| Crystal | Case | Functional | Distance between Cu and its 2 nearest O neighbours [Å] | Cu–O distance (3rd to 4th nearest O atoms) [Å] | Cu–O distance (5th to 6th nearest O atoms) [Å] | Distance between Cu and its 2 nearest Al neighbours [Å] |
|---|---|---|---|---|---|---|
| α-alumina | Cuᵢ defect, charge state +2, 1 unpaired electron | PBEsol | 1.94 | 1.96 | 2.07 | 2.24 |